[PBEsol] MoIr (P4/mmm, #123): lowest zone-center optical phonon frequency (negative if imaginary) = 143.3 cm-1
[LDA] Cs₅CuSbAs (R3m, #160): calculated band gap E_g = 0.51 eV
[r²SCAN+D3(BJ)-ATM] NbBSe (R-3m, #166): calculated band gap E_g = 0.00 eV
[r2SCAN] ThSiSe (I4/mmm, #139): lowest zone-center optical phonon frequency (negative if imaginary) = -199.1 cm-1
[r²SCAN+rVV10] Hf₃SnSe₅Te₃ (P3m1, #156): mean density of states in a window of roughly ±0.4 eV centred on E_F = 0.192 states/eV per atom
[optB88-vdW] Sn5Ge2Pb3 (Imm2): calculated band gap E_g = 0.00 eV
[r2SCAN] MgK₂ZnF₆ (Fm-3m, #225) (remark: without LO-TO splitting): ω_max(Γ) = 526 cm-1
[PET-OMAD-S (machine-learned potential)] CoGe₂ (Fm-3m, #225): Voigt-Reuss-Hill Poisson ratio ν_VRH = 0.336, longitudinal acoustic velocity (polycrystalline average) = 4.856 km s⁻¹, S-wave velocity of the polycrystalline material = 2.413 km s⁻¹, θ_D from elastic constants = 331.1 K